Calculated properties

formula & symmetry & theory & result \\
\hline
Ir$_{4}$Mg$_{5}$Sn & C2/m, monoclinic & r²SCAN & zz component of the Sn electric-field-gradient tensor in its principal axis system 9.45 ×10²¹ V/m²; η$_{Q}$(Sn) 0.52 \\
C$_{10}$H$_{14}$S$_{2}$ & C2/c, monoclinic & r²SCAN+rVV10 & average Bader charge of C -0.07 e; average Bader charge of H 0.06 e; average Bader charge of S -0.04 e \\
LaMnMoSi$_{2}$ & I-4m2, tetragonal & r²SCAN & heat of formation -0.53 eV/atom \\
Pd$_{5}$Y$_{2}$Zn$_{5}$ & Pmmm, orthorhombic & r²SCAN & spectral width of the hyperbolic regime 0.00 eV; average interband contribution to Im(ε) in the 800–2500 nm range 33 \\
Br$_{8}$CoLi$_{3}$Na$_{3}$ & R-3m, rhombohedral & HSE & calculated smallest direct band-gap energy E$_{g}$,dir 3.90 eV \\
Fe7PtN2 & Fm-3m & r²SCAN & 3d orbital population per Fe atom (occupied states) 6.6; occupied Fe 3d band centre relative to E$_{F}$ -3.09 eV; 5d orbital population per Pt atom (occupied states) 9.1; occupied Pt 5d band centre relative to E$_{F}$ -3.64 eV; 2p orbital population per N atom (occupied states) 4.4; occupied N 2p band centre relative to E$_{F}$ -6.77 eV \\
CrMn$_{2}$V$_{3}$ & P4/mmm, tetragonal & r²SCAN & local magnetic moment on Cr 1.78 Bohr magnetons; local magnetic moment on Mn 2.35 Bohr magnetons \\
C$_{15}$H$_{10}$BrClO & P-1, triclinic & r²SCAN+rVV10 & 2p orbital population per C atom (occupied states) 2.8; occupied C 2p band center relative to the valence band maximum -4.76 eV; 1s orbital population per H atom (occupied states) 0.7; occupied H 1s band center relative to the valence band maximum -5.75 eV; 2p orbital population per O atom (occupied states) 4.6; occupied O 2p band center relative to the valence band maximum -2.96 eV \\